[WC] VAu₆Ni (space group P4/mmm): magnetic moment = 0.0 μB/atom
[GGA-PBEsol] Co₂Pt₂Ni (space group Imm2), (001) biaxial strain, ε = -1.5%: magnetic moment = 1.0 μB/atom
[HSE] Ni₃Pt₄Cu (space group P4/mmm), +2% [001] uniaxial strain: magnetic moment = 0.6 μB/atom
[v2-sregTM] vanadium(IV) telluride (space group Pnnm), keeping the MnTe₂ lattice: magnetic moment = 0.0 μB/atom